Simulation summary

Formula; Case; Functional; Remark; Average Born effective charge of Sc [e]; Average Born effective charge of Hf [e]; Average Born effective charge of Zr [e]; Average Born effective charge of O [e]
Sc-doped tetragonal (P42/nmc) Hf0.5Zr0.5O2 with Sc on 6.25% of cation sites and compensating vacancies on 1.56% of O sites; clamped to the polar phase's (111) plane at +1% biaxial strain, in its own lowest orientation, one quasi-random Hf15Zr15Sc2O63 cell; r²SCAN+rVV10; the tetragonal cell is distorted, and is tetragonal only on average; 3.95; 5.23; 5.34; -2.64